When a C atom (in C12H14Y; bonded to 3 H and C; one of 2 alike) of the adsorbed product of the step O-H* + Y(MeCp)3 → O-Y(MeCp)2* + MeCpH on α-cristobalite SiO₂ (101) with silanol number α_OH = 4.9 nm⁻² (single silanols) (coverage 0.61 × 10¹⁴ cm⁻²) is calculated with r²SCAN ΔSCF on r²SCAN+rVV10 geometries (remark: its lab check passed, but had no case like this; the product may have lower forms), the core-level C 1s binding energy (from the vacuum level of the adsorbate-free surface, calibrated to one measured line) is 290.02 eV.

We ran HSE06 ΔSCF on r²SCAN+rVV10 geometries on a C atom (bonded to 3 H and C; one of 2 alike) of intact adsorbed iPrOH on amorphous HfO₂ with 6.7 F atoms/nm² (coverage 0.84 × 10¹⁴ cm⁻²) (remark: its lab check passed, but had no case like this; one small patch, and a learned potential made the glass; the surface is metastable, as it has a lower form; a bond of the surface opens) and found that its core-level C 1s binding energy (from the vacuum level of the adsorbate-free surface, calibrated to one measured line) is 290.87 eV.